Computed values

When ordered Cd0.8Hg0.2S0.2Se0.8 in Imm2 is calculated with GGA-PBEsol, the min. optical phonon freq. at Γ (imag. as negative) is 25.55 1/cm.

We ran HSE on the neutral zirconium self-interstitial in BaZrIr in P4/nmm (24 atoms/cell) and found that its N(E) within ~0.4 eV of EF is 0.689 states/eV per atom.

We ran r²SCAN on the (010) surface of InAlBSb3 in Imm2 (4.2 Å film) and found that its valence band maximum below the vacuum level is 4.60 eV.

We ran HSE on gallium replacing zinc in K4ZnSb2 in R-3m (sublattice concentration 1/4) and found that its M_tot per cell is 1 μB and its largest atomic spin magnetic moment is 0.034 μB.

We ran r²SCAN on Ca4GeTe3S2 in P1 and found that its mean atomic volume is 28.6 Å³ per atom.

We ran BEEF-vdW on Lu substituting for La (15-fold site) in La3Cu in Pnma (1 in 24) and found that its N(E) within ~0.4 eV of EF is 1.392 states/eV per atom.

We ran r²SCAN on a (110)-oriented slab of Y8RuCu2 (thickness ≈ 10 Å, indices referred to the ordered cell, La substituted for the outermost Y) (remark: doubtful) and found that its work function Φ is 2.89 eV.

When the (11-20) face of Mo2Ru4CuAl in R-3m (6.4-Å-thick slab) is calculated with r²SCAN, the surface energy γ is 2.71 J/m2.